First-principles data

* GdCo4Sn6 (I-42m), (001) surface: RPBE E_ads(H) from RPBE -0.52 eV, RPBE adsorption energy of OH -0.58 eV, H adsorption energy minus OH adsorption energy (RPBE) 0.06 eV
* gamma′-tetranickel nitride, (1 0 0) surface plane: RPBE E_ads(H) from RPBE -0.618 eV